{"formula": "ordered CaIn0.75Al0.25", "sg": "P4/mmm, no. 123", "xc": "r2SCAN", "hyperbolic bandwidth [eV]": 0.00, "average interband dielectric loss factor ε″ over the 800–2500 nm band": 12}
{"formula": "Ba7Bi2SbO2", "sg": "I4/mmm, no. 139", "xc": "r2SCAN+rVV10", "hyperbolic bandwidth [eV]": 0.04, "average interband dielectric loss factor ε″ over the 800–2500 nm band": 3.4}
{"formula": "BaSr2CaPd", "sg": "P4/mmm, no. 123", "xc": "r2SCAN", "hyperbolic bandwidth [eV]": 0.00, "average interband dielectric loss factor ε″ over the 800–2500 nm band": 23}
{"formula": "Cu6GaSn", "sg": "Pmm2, no. 25", "xc": "r2SCAN", "hyperbolic bandwidth [eV]": 0.00, "average interband dielectric loss factor ε″ over the 800–2500 nm band": 16}
{"formula": "ordered In0.75Ga0.25", "sg": "Imm2, no. 44", "xc": "r2SCAN", "hyperbolic bandwidth [eV]": 0.00, "average interband dielectric loss factor ε″ over the 800–2500 nm band": 90}
{"formula": "Ca3LaMg8", "sg": "R3m, no. 160", "xc": "r2SCAN", "hyperbolic bandwidth [eV]": 0.00, "average interband dielectric loss factor ε″ over the 800–2500 nm band": 50}
{"formula": "CaMgZn", "sg": "Cmcm", "xc": "r2SCAN", "hyperbolic bandwidth [eV]": 0.00, "average interband dielectric loss factor ε″ over the 800–2500 nm band": 33}
{"formula": "LaMgZn2", "sg": "P63/mmc, no. 194", "xc": "r2SCAN", "hyperbolic bandwidth [eV]": 0.00, "average interband dielectric loss factor ε″ over the 800–2500 nm band": 32}
{"formula": "LaHfPd4Al2", "sg": "P-6m2", "xc": "r2SCAN", "hyperbolic bandwidth [eV]": 0.00, "average interband dielectric loss factor ε″ over the 800–2500 nm band": 28}
{"formula": "SrPd6Bi4", "sg": "P-6m2, no. 187", "xc": "r2SCAN", "hyperbolic bandwidth [eV]": 0.00, "average interband dielectric loss factor ε″ over the 800–2500 nm band": 42}
{"formula": "Zn7Al2", "sg": "P-31m, no. 162", "xc": "r2SCAN", "hyperbolic bandwidth [eV]": 0.00, "average interband dielectric loss factor ε″ over the 800–2500 nm band": 73}
{"formula": "YRhPdSi2", "sg": "I-4m2, no. 119", "xc": "r2SCAN", "hyperbolic bandwidth [eV]": 0.00, "average interband dielectric loss factor ε″ over the 800–2500 nm band": 37}